Simulation summary

1. AsGePSi (P3m1, trigonal), at T = 300 K: r²SCAN+rVV10 median vg of heat-carrying phonons along the κ_max direction 2.5 km/s, median relaxation time of heat-carrying phonons along the highest-κ direction 68 ps
2. grumiplucite (Bi2HgS4) (C2/m, monoclinic), at T = 300 K: r²SCAN+rVV10 median vg of heat-carrying phonons along the κ_max direction 1.2 km/s, median relaxation time of heat-carrying phonons along the highest-κ direction 13 ps
3. As4Ca3Cu2Zn2 (P-3m1, trigonal), at T = 300 K: DFT-r2SCAN median heat-carrier speed in the least thermally conductive direction 2.1 km/s, median phonon lifetime (heat-carrying modes, minimum-κ direction) 18 ps
4. Cs2V4O9 (P42/m), at 600 K: r²SCAN+U median heat-carrier speed in the least thermally conductive direction 1.3 km/s, median phonon lifetime (heat-carrying modes, minimum-κ direction) 3.1 ps
5. Co3MnO8 (R-3m, rhombohedral), at T = 600 K: r²SCAN+U+rVV10 median vg of heat-carrying phonons along the κ_max direction 4.4 km/s, median relaxation time of heat-carrying phonons along the highest-κ direction 7.5 ps
6. Al2MgTe4 (I-42m, tetragonal), at T = 300 K: r²SCAN+rVV10 median vg of heat-carrying phonons along the κ_max direction 1.4 km/s, median relaxation time of heat-carrying phonons along the highest-κ direction 23 ps
7. AgAlSe2 (P-4m2, tetragonal), at T = 300 K: r²SCAN+rVV10 median heat-carrier speed in the least thermally conductive direction 1.2 km/s, median phonon lifetime (heat-carrying modes, minimum-κ direction) 3.4 ps
8. Br3OTa (C2/m, monoclinic), at T = 300 K: r²SCAN+rVV10 median heat-carrier speed in the least thermally conductive direction 1.1 km/s, median phonon lifetime (heat-carrying modes, minimum-κ direction) 9.1 ps
9. Cu2NiO5Si (C2/m, monoclinic), at T = 300 K: r²SCAN+U median vg of heat-carrying phonons along the κ_max direction 3.3 km/s, median relaxation time of heat-carrying phonons along the highest-κ direction 19 ps
10. O3RuSr (P2_1/m, monoclinic), at T = 300 K: DFT-r2SCAN median heat-carrier speed in the least thermally conductive direction 2.0 km/s, median phonon lifetime (heat-carrying modes, minimum-κ direction) 14 ps
11. FNSi (Pmn2_1, orthorhombic), at T = 600 K: r²SCAN+rVV10 median vg of heat-carrying phonons along the κ_max direction 4.9 km/s, median relaxation time of heat-carrying phonons along the highest-κ direction 1.5 ps
12. MgO3Sn2 (Pnma, orthorhombic), at T = 600 K: DFT-r2SCAN median heat-carrier speed in the least thermally conductive direction 1.6 km/s, median phonon lifetime (heat-carrying modes, minimum-κ direction) 6.5 ps
13. CaGeS2 (Pmc2_1, orthorhombic), at T = 300 K: DFT-r2SCAN median heat-carrier speed in the least thermally conductive direction 1.8 km/s, median phonon lifetime (heat-carrying modes, minimum-κ direction) 3.4 ps
14. AlInS3 (Cmc2_1, orthorhombic), at T = 300 K: r²SCAN+rVV10 median heat-carrier speed in the least thermally conductive direction 1.7 km/s, median phonon lifetime (heat-carrying modes, minimum-κ direction) 83 ps
15. Mo3Se6Te2W (P-6m2, hexagonal), at T = 300 K: r²SCAN+rVV10 median vg of heat-carrying phonons along the κ_max direction 2.3 km/s, median relaxation time of heat-carrying phonons along the highest-κ direction 39 ps
16. B2CoO4 (C2/c, monoclinic), at T = 600 K: r²SCAN+U median heat-carrier speed in the least thermally conductive direction 3.3 km/s, median phonon lifetime (heat-carrying modes, minimum-κ direction) 3.9 ps